Simulation summary

Crystal & System & Functional & Remark & E$_{a}$ from the adsorbed state [eV] & Transition-state energy referenced to the reactants at infinite separation [eV] \\
\hline
chlorinated monoclinic HfO2(-111), with 2.3 terminal Cl and 6.9 bridging Cl per nm² & reaction Cl* + Hf(OtBu)4 → OtBu* + HfCl(OtBu)3 (Hf(OtBu)4 = tetrakis(tert-butoxo)hafnium), 1.31 nm² cell & ωB97M-V//r²SCAN+rVV10 & r2SCAN+rVV10 missed its lab check on barriers; a higher saddle may lie on the way; crowded by its periodic images; includes the strain of a crowded layer & 2.19 & 1.05 \\